Relaxed structures from a DFT study of perovskite NaTaO3; (110) film at -2% biaxial strain

They can include metastable forms, forms that only their symmetry keeps from distorting, and reference structures, such as a clean host or a free molecule. Many lattices were held, and may come from another functional. Learned potentials proposed many of the starting structures, and made any amorphous part.

A crystal, started in the perovskite structure (NaTaO3), loosely relaxed in PBEsol while clamped as a (110) film:
{"group": "P-1", "cell": {"a": 5.415, "b": 5.446, "c": 7.755, "alpha": 88.53, "beta": 88.97, "gamma": 89.18}, "sites": [["Na", "2i", 0.003, 0.472, 0.2525], ["Na", "2i", 0.4979, 0.974, 0.2499], ["O", "2i", 0.0682, 0.9748, 0.7497], ["O", "2i", 0.2037, 0.7042, 0.0411], ["O", "2i", 0.2055, 0.7066, 0.4598], ["O", "2i", 0.295, 0.2068, 0.4692], ["O", "2i", 0.296, 0.2035, 0.0306], ["O", "2i", 0.4293, 0.4941, 0.7506], ["Ta", "1a", 0, 0, 0], ["Ta", "1b", 0, 0, 0.5], ["Ta", "1e", 0.5, 0.5, 0], ["Ta", "1h", 0.5, 0.5, 0.5]]}

A crystal, started in the perovskite structure (NaTaO3), relaxed in PBEsol while clamped as a (110) film:
{"group": "Pnma", "cell": {"a": 5.582, "b": 7.625, "c": 5.392}, "sites": [["Na", "4c", 0.0302, 0.25, 0.4893], ["O", "4c", 0.015, 0.75, 0.0841], ["O", "8d", 0.2202, 0.5427, 0.7183], ["Ta", "4a", 0, 0, 0]]}

A crystal, started in the perovskite structure (NaTaO3), relaxed in r2SCAN+rVV10 while clamped as a (110) film:
{"group": "Pnma", "cell": {"a": 5.554, "b": 7.58, "c": 5.36}, "sites": [["Na", "4c", 0.0377, 0.25, 0.4883], ["O", "4c", 0.0192, 0.75, 0.0898], ["O", "8d", 0.2147, 0.5456, 0.7123], ["Ta", "4a", 0, 0, 0]]}

A crystal, started in the perovskite structure (NaTaO3), relaxed in LDA while clamped as a (110) film:
{"group": "Pnma", "cell": {"a": 5.531, "b": 7.539, "c": 5.331}, "sites": [["Na", "4c", 0.0371, 0.25, 0.4874], ["O", "4c", 0.0194, 0.75, 0.0922], ["O", "8d", 0.2158, 0.547, 0.7134], ["Ta", "4a", 0, 0, 0]]}
